Calculated properties

formula	space group	case	theory	DOS near E_F (about ±0.4 eV) [states/eV per atom]
ordered LaGa0.5Al2.5	Amm2, No. 38	Si incorporated on the Ga sublattice (Si_Ga), 1 in every 4 substituted	r2SCAN	0.294